First-principles data

Crystal & Symmetry & Functional & Remark & Calculated band gap [eV] & measured \\
\hline
silver hexafluorotitanate & No. 136 & hybrid DFT (HSE06) & - & 4.22 & - \\
LaCu3O6 & No. 157 & DFT (r2SCAN) & - & 0.88 & - \\
cubic hafnium(IV) nitride & - & DFT (r2SCAN) & - & 1.36 & band gap = 1.8 eV (cubic Th3P4 type, nearly direct; spectroscopy combined with theory, soft X-ray spectroscopy) \\
SrMgTe2 & No. 122 & hybrid DFT (HSE06) & - & 2.65 & - \\
copper oxysulfate & No. 70 & hybrid DFT (HSE06) & - & 3.71 & - \\
CoThCl6 & Pnna & HSE06+D3 & - & 4.49 & - \\
Mg2Zn2NiO5 & R-3m & hybrid DFT (HSE06) & - & 3.77 & - \\
Cr2IrSe5 & No. 15 & r2SCAN+rVV10 & - & 0.00 & - \\
TlBiO4 & No. 14 & DFT (r2SCAN) & - & 0.21 & - \\
iron aluminate & No. 141 & r2SCAN+U+rVV10 & - & 2.77 & - \\
niobium(III) oxide & No. 148 & hybrid DFT (HSE06) & - & 0.49 & - \\
TbInSiO5 & C2/c & r2SCAN+rVV10 & 4f levels left out & 3.56 & - \\